compound; space group; system; theory; result
Ag3Te; Pm-3m; -; MS-PBEl; "average DOS within approximately ±0.2 eV of the Fermi level 0.227 states/eV per atom; mean magnitude of the group velocity on the Fermi surface 10.61 10⁵ m/s"
orthorhombic TiPt5; Cmmm; (1 0 0) surface, 9.7 Å film; AM05; average DOS within approximately ±0.2 eV of the Fermi level 0.809 states/eV per atom